Computed values

The As_Si–Zr_Si pair in alpha-quartz silicon(IV) oxide in P3₂21, no. 154 (net spin moment: 1 μB for charge 0, 0 μB for charge -1) was studied in hybrid DFT (HSE06) (remark: one charge is never the lowest (negative U); such barriers missed their lab check, and real ones can be far lower), where its electron capture barrier Eb (classical, CCD, initial charge state q = 0) equals 0.58 eV, its electron capture barrier from Marcus theory (initial charge state 0) equals 0.63 eV and its Marcus activation energy for hole capture by the defect in charge state -1 equals 0.41 eV. the protonolysis reaction GaH₂(C₂H₅)(g) + H₂(g) → GaH₃(g) + C₂H₆(g) was studied in PBE0-D3(BJ)//ωB97X-D3(BJ), where its H(products) − H(reactants) at 298 K equals -30.4 kJ mol⁻¹. Sc on Zr's site next to a vacancy of O in monoclinic ZrO2 in P21/c (charge -1, on the O site with 4 Zr at 2.15 to 2.27 Å) was studied in DFT (r2SCAN) (remark: such values missed their lab check), where its initial-state ΔBE(O 1s) vs. defect-free crystal (single atom at r = 2.1 Å from defect center) equals -0.34 eV, its initial-state ΔBE(O 1s) vs. defect-free crystal (single atom at r = 2.2 Å from defect center) equals -0.37 eV, its initial-state ΔBE(O 1s) vs. defect-free crystal (single atom at r = 2.3 Å from defect center) equals -0.39 eV, its initial-state ΔBE(O 1s) vs. defect-free crystal (single atom at r = 2.4 Å from defect center) equals -0.34 eV, its initial-state ΔBE(O 1s) vs. defect-free crystal (single atom at r = 2.9 Å from defect center) equals -0.10 eV and its initial-state ΔBE(O 1s) vs. defect-free crystal (single atom at r = 3.0 Å from defect center) equals -0.37 eV. polar o-ZrO₂ with 6.25% of the cations replaced by Lu and 1.56% of the O sites left vacant as compensation ((111) film, +2% biaxial strain, one Zr₃₀Lu₂O₆₃ SQS) was studied in HSE06 on r2SCAN+rVV10 geometries (remark: not checked against measurements), where its calculated band gap (counting any defect levels) equals 4.94 eV. An O atom (bonded to 3 Ga at 1.88 to 1.94 Å) in amorphous Ga-Zn oxide (Ga:Zn = 5:1) (defect-free, quenched sample 3) was studied in r2SCAN with semicore states (remark: such values missed their lab check; a learned potential made the glass), where its ¹⁷O quadrupole coupling C_Q (eQV_zz/h) equals 5.51 MHz. Within transition-state theory on r2SCAN+rVV10, the ligand transfer F* + Hacac → acac* + HF, which hands acac to a top Hf atom (originally bonded to 6 F) on HfF₄(1̄11) (periodic surface cell, 1.78 nm² in area) (remark: this method missed its lab check on barriers) is found to have a log10 k_ads→TS (s⁻¹) at 150 °C, adsorbed state as reactant of 2.8, a log10 k_ads→TS (s⁻¹) at 250 °C, adsorbed state as reactant of 4.6 and a log10 k_ads→TS (s⁻¹) at 350 °C, adsorbed state as reactant of 5.8. A free-standing 0.4 nm thick (001) film of Mo2N in I41/amd (6 atomic layers, 300 K, current along the less conductive in-plane <100> axis) was studied in DFT (r2SCAN) (remark: not checked against measurements), where its conductance per unit width in the ballistic limit (Fermi energy shifted by -0.1 eV) equals 1.29 G₀/nm. P_Ga in IGZO (ZnInGaO₄) in R3m, no. 160 (ordered model, q = +2, n_def = 1×10²⁰ cm⁻³, without phonon-carrier scattering) was studied in PBEsol (partly with r2SCAN force constants) + T-matrix and Boltzmann transport (remark: the same calculation in r2SCAN missed its lab check on dopants that give free carriers; the defect's scattering is probably a little low; the real, disordered material conducts heat much less well), where its average phonon-defect scattering rate at 0.5 THz equals 0.018 ns⁻¹. An O atom (bonded to 3 In and 1 Ga; 3.98 Å from the defect) at interstitial H (charge -1; as a hydroxyl; nearest metals Zn at 2.2 Å, Zn at 2.4 Å, Zn at 2.5 Å, In at 3.0 Å and In at 3.1 Å) in amorphous InGaZnO_x (In/Ga/Zn molar ratio 3/2/1) was studied in HSE06 on r2SCAN geometries (remark: such values missed their lab check; a learned potential made the glass; the structure isn't a minimum in HSE06; it may ionize in a larger cell; metals trap two of the electrons, and in HSE06 such forms are almost never as stable as charge +1; the sign means little, as η is near 1), where its ¹⁷O quadrupole coupling C_Q (eQV_zz/h) equals -2.61 MHz. Within DFT (r2SCAN), Ir_Si in silicon carbodiimide nitride (Si₂CN₄) in Aea2, no. 41 (remark: the spin is unsure) is found to have a no. of unpaired e⁻ (charge -4) of 1, a m_loc(Ir), q = +2, PAW-sphere projection of 0.27 μB, a m_loc(Ir), q = 0, PAW-sphere projection of 0.55 μB, a m_loc(Ir), q = -2, PAW-sphere projection of 0.62 μB and a m_loc(Ir), q = -4, PAW-sphere projection of 0.74 μB. C on O's site in rutile GeO2 in P42/mnm was studied in DD-RSH-CAM, where its nearest-neighbour distance dNN of C (neighbour: O), charge +6 equals 1.24 Å, its off-center displacement of C (charge state +6) equals 1.69 Å, its nearest-neighbour distance dNN of C (neighbour: O), charge +4 equals 1.39 Å, its off-center displacement of C (charge state +4) equals 1.86 Å, its nearest-neighbour distance dNN of C (neighbour: O), charge +2 equals 1.46 Å and its off-center displacement of C (charge state +2) equals 1.33 Å. Within rev-vdW-DF2, the TS for inward diffusion of F at Ru(101̄1) (fluorine coverage 1.5 nm⁻², connecting the most favorable sites at most 2.15 Å and 2.15–4.3 Å beneath the surface) (remark: the saddle leads to a state with a displaced host atom) is found to have a ν⊥(F) (lower of two modes perpendicular to the path, fixed host) of 396 cm-1 and a F vibrational frequency (higher of two transverse modes, frozen lattice) of 429 cm-1.